First-principles data

[HSE06] interstitial H in amorphous In-Zn-O with an In/Zn atomic ratio of 1/3 (remark: a learned potential made the glass; not checked against measurements; in r2SCAN it would probably ionise first at some sites; a larger cell would probably lower r2SCAN's barrier at some sites): SD over sites of the lowest one-hop barrier, H moving among the metal atoms, q = -1 = 0.36 eV
[DD-PBE0] oxygen vacancy occupied by one hydrogen atom in amorphous InGaZnO4 (quench rate 270 K/ps) (remark: a learned potential made the glass; not checked against measurements; in r2SCAN it would probably ionise first at some sites): σ(Em,min) over sites, metal-bound H → OH, q = +1 = 0.28 eV, SD over sites of the lowest one-hop barrier, H moving among the metal atoms, q = +1 = 0.57 eV
[HSE06 (relaxed in HSE06)] an O vacancy holding one H in amorphous In-Ga oxide (In:Ga = 2:1) (remark: a learned potential made the glass; not checked against measurements; in r2SCAN it would probably ionise first at some sites): SD over sites of the lowest one-hop barrier, H moving among the metal atoms, q = +1 = 0.66 eV, σ(Em,min) over sites, metal-bound H → OH, q = +1 = 0.34 eV
[HSE06] interstitial H in amorphous In-Zn-O with an In/Zn atomic ratio of 1/2 (remark: a learned potential made the glass; not checked against measurements; in r2SCAN it would probably ionise first at some sites; a larger cell would probably lower r2SCAN's barrier at some sites): SD over sites of the lowest one-hop barrier, H moving among the metal atoms, q = -1 = 0.36 eV
[HSE06] interstitial H in a non-crystalline In-Ga-Zn mixed oxide (In:Ga:Zn = 4:1:1 by moles of metal) (remark: a learned potential made the glass; not checked against measurements; only 5 of 28 sites gave a value; in r2SCAN it would probably ionise first at most sites; a larger cell would probably lower r2SCAN's barrier at most sites): σ(Em,min) over sites, metal-bound H → OH, q = -1 = 0.50 eV
[HISS] interstitial H in a non-crystalline In-Ga-Zn mixed oxide (In:Ga:Zn = 2:1:3 by moles of metal) (remark: a learned potential made the glass; not checked against measurements): std. dev. over sites of the lowest single-hop barrier for the proton to move to another O, charge +1 = 0.25 eV